Simulation summary

At the PBE level, WTeMoO9 [P3m1] (remark: doubtful: the cell and its end members may not have kept one structure) shows a W2MoO9–Te2MoO9 mixing energy (P-3m1 endmembers as reference) of -25.68 meV/atom.